Crystal & Symmetry & Case & Method & Remark & Result \\
\hline
Ru & P63/mmc & randomly placed Ta atoms on Ru sites, 12.0 per 100 lattice sites, atoms at rest, averaged over directions & LDA + Kubo-Greenwood on PBEsol geometries & - & ρ0 36.0 μΩ cm; specific residual resistivity of the defects ρ0/c 3.0 μΩ cm per % of sites \\
amorphous Ru48Ta12N40 & - & melt-quenched, atoms at rest & PBEsol + Kubo-Greenwood & the same calculation in r2SCAN missed its lab check on glasses; some light atoms bonded to each other; a learned potential made the glass & zero-temperature resistivity 196 μΩ cm \\
TiSi2 (titanium disilicide) & Fddd, orthorhombic & randomly distributed Al_Si substitutional defects, mean over directions with stationary atoms, defect-to-lattice-site ratio 2.9:100, or 4% of the silicon positions & r²SCAN + Kubo-Greenwood on PBEsol geometries & the extrapolation to zero broadening is over 20% unsure & ρ0 8.6 μΩ cm; specific residual resistivity of the defects ρ0/c 3.0 μΩ cm per % of sites \\
Cu (copper) & Fm-3m, cubic & randomly distributed Br_Cu substitutional defects, mean over directions with stationary atoms, 5.8 defects for every 100 sites of the host lattice & PBEsol + Kubo-Greenwood & - & ρ0 50.8 μΩ cm; specific residual resistivity of the defects ρ0/c 8.8 μΩ cm per % of sites \\
amorphous Ni45Al30O25 & - & melt-quenched, begun with parallel moments, atoms at rest, two spin channels in parallel & r²SCAN + Kubo-Greenwood on PBEsol geometries & the same calculation in PBEsol missed its lab check on glasses; spin mixing could raise it; its elements have begun to separate, so it may depend on the cell's size; this functional tends to overestimate metals' moments; a learned potential made the glass & zero-temperature resistivity 231 μΩ cm \\
Al3Sc (scandium trialuminide) & Pm-3m, cubic & randomly distributed Ni_Al substitutional defects, mean over directions with stationary atoms, defect-to-lattice-site ratio 12.0:100, or 16% of the aluminum positions & r²SCAN + Kubo-Greenwood on PBEsol geometries & - & ρ0 91.4 μΩ cm; specific residual resistivity of the defects ρ0/c 7.6 μΩ cm per % of sites \\
amorphous Ni48Al12C40 & - & melt-quenched, atoms at rest & LDA + Kubo-Greenwood on PBEsol geometries & the same calculation in r2SCAN missed its lab check on glasses; some light atoms bonded to each other; not fully relaxed; a learned potential made the glass & zero-temperature resistivity 230 μΩ cm \\
LaAl2 & Fd-3m, cubic & chemical (antisite) disorder, S_LRO = 0.76, versus 1 for the ordered crystal and 0 for random site occupancy, static ions, orientational average & LDA + Kubo-Greenwood on PBEsol geometries & not checked against measurements; from only two cells; the lattice partly rebuilt itself on relaxing & ρ0 133 μΩ cm \\